the reaction Ru(cymene)(chd)(g) + (CH3)3CNH2(g) → Ru(s) + C6H6(g) + 13/2 C2H4(g) + HCN(g), chd: 1,3-cyclohexadiene, cymene: p-cymene by ωB97M-V with measured sublimation enthalpies (remark: this method missed its lab check) => ΔH$_{rxn}$(298 K) 5.42 eV
the reaction Mo(N(CH3)2)4(g) + 2 Si2H6(g) → Mo(s) + 4 SiH3N(CH3)2(g) by ωB97M(2) with measured sublimation enthalpies (remark: the same calculation in ωB97M-V missed its lab check) => ΔH$_{rxn}$(298 K) -3.74 eV
the reaction Rh(Me-amd)(CO)2(g) → Rh(s) + 1/2 CH3NC(CH3)NCH2(g) + HCN(g) + 2 CO(g) + CH4(g), Me-amd: N,N'-dimethylacetamidinate by ωB97M-V with measured sublimation enthalpies (remark: this method missed its lab check) => ΔH$_{rxn}$(298 K) 1.04 eV
reaction Ir(C2H4)2Cp(g) + 1/2 H2(g) → Ir(s) + CpH(g) + 2 C2H4(g) by ωB97M(2) with measured sublimation enthalpies (remark: the same calculation in ωB97M-V missed its lab check) => ΔH$_{rxn}$(298 K) 0.89 eV